Simulation summary

When C14H10Au2CuN6 in P21/c is calculated with r2SCAN+rVV10 shifted to the HSE06 gap, the refractive index along the a axis at 589 nm is 1.74, the refractive index n in the crystallographic c direction at λ = 589 nm is 1.79 and the refractive index nb at 589 nm is 1.84. We ran DFT (r2SCAN) on HfAg2Te3 in P21/m and found that its electronic band gap at the r2SCAN level without SOC is 0.39 eV. When Cr2P5O16 in P2/c is calculated with hybrid DFT (HSE06), the size of the largest magnetic moment inside any chromium atomic sphere is 2.15 μ_B. We ran r2SCAN+rVV10 on Rb4FrBr5 in Immm and found that its splitting of the top two valence bands is 0.02 eV. When La2Pd4ZnAl3 in P-4m2 is calculated with DFT (r2SCAN), the K0 is 101 GPa. When K3TeF in Pm-3m is calculated with r2SCAN+rVV10, the F 2p PDOS per atom integrated over occupied states is 5.8 and the band center ε_2p − E_VBM of occupied F states is -4.18 eV. We ran DFT (r2SCAN) on Rh2Mg3Ca in P6/mmm and found that its unscreened plasma energy of the conduction electrons is 4.08 eV, its minimum unscreened plasma energy over polarizations is 3.00 eV, its lowest plasmon frequency is 6.46 eV, its Q_LSP (−ε′/ε″) at 633 nm is 0.28, its αs (opaque sample) is 39 % and its light transmittance τv of a 10 nm layer is 35 %. When C11H5N3O4 in P-1 is calculated with r2SCAN+rVV10, the CBM effective mass is 6.20 mₑ. When ZnPtIrLa2 in P4/nmm is calculated with DFT (r2SCAN), the DOS at EF is 0.44 per eV per atom. When W2YNaO8 in I-4 is calculated with DFT (r2SCAN), the CBM effective mass is 2.70 mₑ. When C2H4N8O2Zn in C2/c is calculated with r2SCAN+rVV10, the shear modulus is 10.5 GPa, the E is 28.9 GPa, the Poisson coefficient is 0.37, the volumetric mass density is 2.39 g/cm³, the bulk modulus of elasticity is 27.6 GPa and the universal anisotropic index is 13. When CH6MnN10 in P21/c is calculated with r2SCAN+rVV10, the manganese electric field gradient (Vzz) is -0.64 ×10²¹ V/m², the electric field gradient asymmetry η at the manganese nucleus is 0.62, the size of the Mn NMR quadrupolar coupling CQ is 5.08 MHz, the highest zero-field quadrupole resonance frequency of the Mn nuclei is 1.43 MHz, the carbon electric field gradient (Vzz) is 4.24 ×10²¹ V/m² and the electric field gradient asymmetry η at the carbon nucleus is 0.02. We ran DFT (r2SCAN) on CoMn3 in P4/mmm and found that its volume is 13.1 Å3/atom. We ran DFT (r2SCAN) on SnHfMg2 in P4/mmm and found that its Hf 5d PDOS per atom integrated over occupied states is 3.7, its occupied Hf 5d band center relative to the Fermi level is -1.97 eV, its Sn 5s PDOS per atom integrated over occupied states is 1.5, its occupied Sn 5s band center relative to the Fermi level is -8.33 eV, its Sn 5p PDOS per atom integrated over occupied states is 3.6 and its occupied Sn 5p band center relative to the Fermi level is -3.38 eV. We ran DFT (r2SCAN) on Pd3Au4Bi in I4/mmm and found that its Pd 4d partial density of states at the Fermi level per eV per Pd atom is 0.37, its Au 5d partial density of states at the Fermi level per eV per Au atom is 0.10, its Bi 6s partial density of states at the Fermi level per eV per Bi atom is 0.044 and its Bi 6p partial density of states at the Fermi level per eV per Bi atom is 0.47. When BiLa4Te3 in Cmmm is calculated with r2SCAN+rVV10, the La 5d PDOS per atom integrated over occupied states is 2.1, the La 4f PDOS per atom integrated over occupied states is 0.2, the occupied La 4f band center relative to the Fermi level is -1.94 eV, the Bi 6s PDOS per atom integrated over occupied states is 1.5, the occupied Bi 6s band center relative to the Fermi level is -11.00 eV and the Bi 6p PDOS per atom integrated over occupied states is 3.7. When ZnPd3Sr2Sb4 in P-4m2 is calculated with DFT (r2SCAN), the Sb 5p PDOS per atom integrated over occupied states is 3.9 and the occupied Sb 5p band center relative to the Fermi level is -3.31 eV. When Sr2InIrO6 in P21/c is calculated with DFT (r2SCAN), the E_hull is 4 meV atom⁻¹, the cohesive energy per atom is 5.09 eV atom⁻¹, the volumetric mass density is 7.31 g/cm³ and the SOC-corrected formation energy is -2.092 eV atom⁻¹. We ran DFT (r2SCAN) on IrZn6 in Cmmm and found that its λ at the reflectance dip is 510 nm and its reflectance at the local minimum of the reflection spectrum is 44 %. We ran DFT (r2SCAN) on Mg3TiAu12 in P4/mmm and found that its average Bader charge of Mg is 1.65 e, its average Bader charge of Ti is 1.54 e and its average Bader charge of Au is -0.54 e. We ran r2SCAN+rVV10 shifted to the HSE06 gap on CaLi2GeBr6 in C2/c and found that its long-wavelength index of refraction is 1.93, its ε_inf is 3.71, its n(589 nm) is 1.99, its Δn (long-wavelength limit) is 0.039, its 589 nm birefringence is 0.049 and its νd is 20. When yaroshevskite (V4Cu9O18Cl2) is calculated with r2SCAN+U, the average Bader charge of Cu is 1.26 e, the average Bader charge of V is 2.30 e, the average Bader charge of O is -1.06 e and the average Bader charge of Cl is -0.71 e. When ScNi6Cu6 in Immm is calculated with DFT (r2SCAN), the spectral width of the indefinite-permittivity range is 0.00 eV and the avg. Im ε_inter for λ from 800 to 2500 nm is 46. We ran DFT (r2SCAN) on IrFe5Ti6 in Cmmm and found that its shortest Ti–Fe distance is 2.55 Å and its shortest Ti–Ir distance is 2.62 Å. When C6H18F4GeP2 in P21/c is calculated with r2SCAN+rVV10, the E_hull is 0.0 meV atom⁻¹, the cohesive energy per atom is 3.95 eV atom⁻¹ and the volumetric mass density is 1.76 g/cm³. When Pu3Cs2Br8 in C2/m is calculated with r2SCAN+rVV10, the volume is 39.0 Å3/atom. When Bi3Rh4MgLa2 in P-4m2 is calculated with DFT (r2SCAN), the volume-normalised absorption cross-section of a small spherical particle in water over 400–700 nm is 17 μm²/μm³ and the volume-normalised absorption cross-section of a small spherical particle in water over 700–1350 nm is 7.0 μm²/μm³. We ran r2SCAN+rVV10 on PtCuSe4 in C2/m and found that its color coordinate L* is 84, its CIELAB a* is 0.00, its CIELAB yellow-blue coordinate b* is 3 and its C*ab is 3. When CaAgSn2Te4 in P2/m is calculated with r2SCAN+rVV10, the ħω_p is 2.56 eV, the Fermi velocity vF (rms) is 5.74 ×10⁵ m/s, the electrical resistivity times electron MFP is 46.3 ×10⁻¹⁶ Ω m², the lowest plasma frequency ωp is 2.24 eV, the largest intraband plasma frequency is 2.81 eV and the resistivity–mean free path product along the best axis is 41.2 ×10⁻¹⁶ Ω m². When Pd3MgCa2As4 in P-4m2 is calculated with DFT (r2SCAN), the color coordinate L* is 64, the CIELAB a* is 9, the CIELAB yellow-blue coordinate b* is 2 and the C*ab is 10. We ran DFT (r2SCAN) on Ag6Au2Se3S in C2 and found that its average Bader volume of Ag is 18.4 Å³, its average Bader volume of Au is 21.6 Å³, its average Bader volume of Se is 24.2 Å³ and its average Bader volume of S is 21.4 Å³. We ran DFT (r2SCAN) on SrNiSn2 in R-3m and found that its size of the Ni NMR quadrupolar coupling CQ is 4.47 MHz, its highest zero-field quadrupole resonance frequency of the Ni nuclei is 2.23 MHz, its tin electric field gradient (Vzz) is 0.87 ×10²¹ V/m² and its electric field gradient asymmetry η at the tin nucleus is 0.00.